Calculated properties

transition-state theory on rev-vdW-DF2//r2SCAN+rVV10 gives (1-ethyl-1,4-cyclohexadiene)(ethylbenzene)ruthenium adsorbed on pristine TiN(100) (1.16 nm² surface unit cell) (remark: not checked against measurements; a lower, reacted state exists; crowded by its periodic images) an Arrhenius activation energy of molecular desorption at 250 °C of 0.94 eV, a base-10 logarithm of the rate constant for desorption of the intact molecule in s⁻¹ at 150 °C of 7.0, a base-10 logarithm of the rate constant for desorption of the intact molecule in s⁻¹ at 250 °C of 9.2, a base-10 logarithm of the rate constant for desorption of the intact molecule in s⁻¹ at 350 °C of 10.6 and a base-10 logarithm of the rate constant for desorption of the intact molecule in s⁻¹ at 450 °C of 11.6.